Task: estimate the ωB97M-V//r2SCAN+rVV10 result for SiMe3Cl adsorbed on AlN(10-10), with one OH on each top Al and one H on each top N (molecularly adsorbed at 1.08 per nm²) (remark: not checked against measurements; the surface is metastable, as it has a lower form).
Answer: adsorption energy (negative if bound) -0.51 eV

Q: What does optB88-vdW//rev-vdW-DF2 give for AlH2(CH3) on Al/Cu-terminated η2-CuAl(001) (axis setting b < c < a) (remark: the same calculation in rev-vdW-DF2 missed its lab check)?
A: The adsorption energy (negative if bound) is -2.23 eV and the formation energy (against Al(s), CH4(g) and H2(g)) is -0.82 eV.

Task: estimate the HSE06-D3//r2SCAN+rVV10 result for atomic N on beta-Si3N4(10-10) with 4.5 NH2/nm² and 4.5 NH/nm² (0.76/nm² coverage) (remark: not checked against measurements; at best metastable, as a reacted form is lower in r2SCAN+rVV10; a bond of the surface opens).
Answer: adsorption energy (negative if bound) -1.52 eV and adsorption energy (against half a free N2 molecule) 3.38 eV

Task: estimate the optB88-vdW//rev-vdW-DF2 result for Ru(dmpd)2 adsorbed on Ru(0001) precovered with 10.1 H per nm² (1.59 nm² cell, dmpd: 2,4-dimethylpentadienyl) (remark: the same calculation in rev-vdW-DF2 missed its lab check on clean surfaces; the search may have missed a lower arrangement of the layer).
Answer: adsorption energy (negative if bound) -1.17 eV and change in adsorption energy from the clean surface (positive if weaker) 0.25 eV